First-principles data

Q: What does DFT (r2SCAN) give for the Mo₁₂NiSi₃(2 1 2) surface (space group Pmmm, No. 47)?
A: The adsorption energy of the undissociated NH₃ molecule with the r²SCAN meta-GGA is -1.39 eV.

Task: estimate the DFT (r2SCAN) result for the In₆Al₇(0001) surface (space group R3̄m, No. 166).
Answer: adsorption energy of the undissociated NH₃ molecule with the r²SCAN meta-GGA -0.40 eV

Task: estimate the DFT (r2SCAN) result for the MgAl₂Ge₂(0001) surface (space group P3̄m1, No. 164).
Answer: adsorption energy of the undissociated NH₃ molecule with the r²SCAN meta-GGA -1.03 eV

Q: What does DFT (r2SCAN) give for the LiLaAuGe₂(1 0 3) surface (space group I4̄m2, No. 119)?
A: The adsorption energy of the undissociated NH₃ molecule with the r²SCAN meta-GGA is -0.94 eV.